DFT results

Crystal & Symmetry & System & Theory & Remark & Result \\
\hline
AlN (aluminum nitride) & #186 & ordered alloy with Cd substituting for 1 of 8 Al atoms, wurtzite phase, neutral Al₇CdN₈ cell with P3m1 symmetry, under uniaxial tensile stress in the [0001] direction & RPBE & - & true stress at 12.2% elongation 27.6 GPa; true stress at 12.5% elongation 27.7 GPa; true stress at 12.8% elongation 27.2 GPa \\
the reaction SiOC(CH3)(CHC(CH3)(O))* → acac* + Si* on Si-terminated IrSi(011) (axes b < a < c) & - & acac: acetylacetonate & optB88-vdW//rev-vdW-DF2 & not checked against measurements & surface reaction energy ΔE, each adsorbate in its own cell 0.38 eV \\